Computed values

Crystal; Case; Theory; Remark; Co 3d weight in the excess-electron MO of the relaxed anion [%]; Root-mean-square (RMS) radius of the orbital occupied by the extra electron in the geometry-optimized anion [angstrom]
gaseous CoH(cod); name: (1,5-cyclooctadiene)hydridocobalt; ωB97M-V//ωB97X-D3(BJ); spin-contaminated; 95; 0.9
gaseous Co(OAc)3; name: tris(acetato)cobalt; ωB97M-V//ωB97X-D3(BJ); -; 95; 0.9